Simulation summary

| compound | space group | theory | remark | result |
|---|---|---|---|---|
| Ir4Co6NiPtAl4 | No. 69 | MACE-MPA-0 (machine-learned potential) | - | transverse speed of sound in a polycrystal 2.340 km/s; elastic Debye temperature 334.6 K |
| Ru4Co5Ir3 | No. 5 | r2SCAN+rVV10 | doubtful: it includes the strain energy of another functional's geometry | energy of mixing from RuCo2 and RuIr2 in the Immm structure -7.837 meV/atom |